DFT results

When the etch step (*Si)2(*SiH)SiH + HCl(g) → (*Si)(*SiH)SiHCl + *SiH (HCl breaking the Si-Si back bond; biaxially strained by +2%) on Si(100)-(2×1):H with one H per dimer atom (1.23 nm² cell) is calculated with HSE06-D3(BJ)//r2SCAN+rVV10 with a ωB97M-V cluster correction (remark: not checked against measurements), the E_ads of the reactant (negative if bound) is -0.21 eV and the energy of the product state with respect to the non-interacting reactants is -0.39 eV.
We ran ωB97M-V//r2SCAN+rVV10 on the etch step (*O)3SiF + HF(g) → (*O)2SiF2 + *OH (HF breaking the Si-O back bond, with a neighbouring group of the surface as the proton's relay) on a-SiO2 surface, OH coverage 4.1 nm⁻² (at a site where one Si atom starts bonded to F at 1.58, O at 1.60, O at 1.61, O at 1.63 Å, 1.45 nm² cell) (remark: not checked against measurements; one patch of a glass that a learned potential made; one site of one small amorphous model; the reference surface relaxed to a lower form; the surface is metastable, as it has a lower form) and found that its reactant adsorption energy before reaction (negative means binding) is -0.53 eV and its reaction energy ΔE_r from the isolated reactants to the product is -1.34 eV.
We ran RPBE//r2SCAN+rVV10 on the reaction CH3(g) + H* → CH4(g) (abstraction by a radical) at a surface Si atom at a step's edge on H-terminated 4H-SiC(000-1) with bilayer steps (2.62 nm² cell) (remark: not checked against measurements) and found that its reactant adsorption energy (negative if bound) is 0.08 eV, its reaction energy from separated reactants to separated products is -0.98 eV, its product-complex energy relative to the separated reactants (products adsorbed, not yet desorbed) is -0.91 eV and its desorption energy of the gaseous product is -0.07 eV.
We ran ωB97M-V//r2SCAN+rVV10 on the reaction SiH4(g) + Cl* → SiH3* + HCl(g) (exchange with a surface group; the two bonds swap partners) at a surface Ge atom on Cl-terminated Ge(001)-(2×1) (2.56 nm² cell) (remark: not checked against measurements) and found that its reactant adsorption energy (negative if bound) is -0.17 eV, its reaction energy from separated reactants to separated products is 0.10 eV, its product-complex energy relative to the separated reactants (products adsorbed, not yet desorbed) is -0.07 eV and its desorption energy of the gaseous product is 0.17 eV.